1. orthorhombic ordered InTe0.5S0.5 (Pmn21): PBE hole effective mass (harmonic mean over directions) 0.691 m_e, shear modulus (VRH average) 11.72 GPa, VRH-averaged elastic modulus E 27.95 GPa, Poisson's ratio (Voigt–Reuss–Hill average) 0.192, longitudinal wave velocity of the polycrystalline aggregate 2.422 km/s
2. InGa2Al3P6 (P31m): PBE hole effective mass (harmonic mean over directions) 0.305 m_e, shear modulus (VRH average) 44.21 GPa, VRH-averaged elastic modulus E 111.2 GPa, highest zone-center phonon frequency of the computed cell 411.1 cm⁻¹, E_mix (ref. GaAlP2 and InAlP2, both P3m1) -4.762 meV per atom, Poisson's ratio (Voigt–Reuss–Hill average) 0.258
3. rhombohedral Y3GaO6 (R3): PBEsol (remark: doubtful) hole effective mass (harmonic mean over directions) 2.651 m_e
4. orthorhombic Sb2Se3 (Pnma), 2D slab, number of layers: 2: PBE+D3(BJ) hole effective mass (harmonic mean over directions) 0.799 m_e
5. monoclinic HfSnGe2Si4O16 (C2): PBEsol hole effective mass (harmonic mean over directions) 3.572 m_e
6. NaLiH4O2Cl2 (Cmcm): PBE (remark: doubtful) hole effective mass (harmonic mean over directions) 2.175 m_e
7. monoclinic ordered Sn0.25Si0.25Ge0.5O2 (P2/m): revTPSS hole effective mass (harmonic mean over directions) 1.413 m_e
8. shcherbinaite (V2O5): r2SCAN+rVV10 hole effective mass (harmonic mean over directions) 2.400 m_e